PBE+D3(BJ) gives Ag2MgGeS4 (I-4, no. 82) a ΔH_f of -0.60 eV per atom.

r2SCAN gives Ni3Fe4 (C2/m, no. 12) a ΔH_f of 0.06 eV per atom.